Computed values

Formula & Space group & Functional & Result & measured \\
\hline
SrCO3 & R3m & GGA-PBEsol & formation enthalpy -2.35 eV per atom & SrCO3 (Pnma): formation enthalpy = -1218.4 kJ/mol (298 K) \\
Hg₃Cd₃S₄Se₂ & P3m1 & r²SCAN & mass density 6.314 g/cm^3; avg. NN distance r_NN 2.584 Å; a 4.237 Å; lattice parameter c 20.72 Å; mean distance between the mercury site and the 4 closest atoms 2.618 Å & - \\